* CsAuIBr$_2$ (space group I4/mmm, #139): r2SCAN+rVV10 volume 36.0 Å³ per atom
* LaMg4Cu (space group P-62m): r2SCAN meta-GGA volume 23.3 Å³ per atom